Task: estimate the DFT (r2SCAN) result for TiMnAl (Cmcm).
Answer: E_f -0.33 eV/atom